Computed values

Crystal  Symmetry  System  Method  Result
diamond cubic silicon  -  no spin  r2SCAN+rVV10  formation energy per atom 0.0 eV/atom
PbGaO(BO3)  Pnma, no. 62  -  r2SCANh  net magnetic moment μ 0.0 μB per atom